formula	symmetry	case	theory	remark	EA [eV]
PbS	-	(001) film, about 15 Å thick, with Sn for the outermost Pb	r2SCAN meta-GGA	-	3.86
ZrSSe	P3m1, No. 156	2D sheet, layer count 5	rev-vdW-DF2	doubtful	5.44
NaGeNO	Pca2_1, No. 29	(100) slab, 8.4 Å slab	DFT (PBEsol)	-	3.28
CdHgSSe	P3m1, No. 156	(11-20) slab, 4.3 Å slab	DFT (PBEsol)	-	4.03
B3SbAs2	Imm2, No. 44	(010) slab, 10.5 Å slab	HSEsol	-	4.51
RbBSe3	P2_1/c, No. 14	(010) slab, 12.3 Å slab	revPBE+D3(BJ)	-	1.93
hafnium zirconate	P2_1, No. 4	(100) slab, 10.2 Å slab	DFT (PBE)	-	3.72
AgGaO2	P3m1	(11-20) surface, 6.4 Å film	WC	doubtful: the cells may differ in a second way, such as a distortion that only some of them made, so their differences needn't come from the stated change	5.46
AgAsO2	C2, No. 5	(001) slab, 18.9 Å slab	DFT (PBEsol)	-	2.94
ScInN2 (scandium indium nitride)	P4/mmm, No. 123	(110) slab, 9.1 Å slab	DFT (PBEsol)	-	3.79
SnSiP2	-	sheet	DFT (PBEsol)	doubtful	4.36
Sn4SeS7	-	2D sheet	HSE06 hybrid DFT	doubtful	4.80